DFT results

DFT-PBEsol gives the non-close-packed step running along [11$\bar{2}$] on the (111) surface of nickel disilicide (fluorite phase, monolayer step from vicinal (021), unreconstructed 3.8 Å terraces topped by an intact Si-Ni-Si triple layer, PBEsol-preferred edge termination at the middle of the chemical potential range, its most undercoordinated atom Si with 6 neighbors, 1 extra Si per repeat unit beyond bulk and terraces) a reduction in step energy per period due to relaxation of 300 meV, an excess broken bonds over the flat terrace per repeat unit of the step edge (bond length ≤ 2.80 Å) of 4, a repeat distance along the step of 6.60 Å and a step height of 3.11 Å.